W substituting for Sc (5-fold site) in Sc8Ru2Al (Cm) (1 in 24) was studied in r²SCAN (remark: doubtful: the average over energy may be far from the value at the Fermi level itself, and can even change the other way), where its near-Fermi-level density of states (DOS, window half-width ≈ 0.4 eV) equals 0.747 states/eV per atom.